Compound & Symmetry & Theory & Remark & E_f [eV atom⁻¹] \\
\hline
MgGa₂Te₄ & P-42m, no. 111 & rSCAN & doubtful: it includes the strain energy of another functional's geometry & -0.58 \\
Ta2NbSn2 & P4/mbm & PET-OMAD-S (machine-learned potential) & - & 0.15 \\
Si5GeSn4 & R3m & rev-vdW-DF2 & - & 0.14 \\
ZnCdHg₃STe₄ & Cm, no. 8 & HSE06 & - & -0.40 \\
stannite Ag2CdGeSe4 & I-42m & MACE-MPA-0 (machine-learned potential) & - & -0.32 \\
Pb₅CdS₆ & P-3m1, no. 164 & WC & doubtful: it includes the strain energy of another functional's geometry & -0.55 \\
AsSeCl & P3m1, no. 156 & r²SCAN+D3(BJ) & - & -0.43 \\
TiPSe & Immm, no. 71 & r²SCAN+SOC & - & -1.06 \\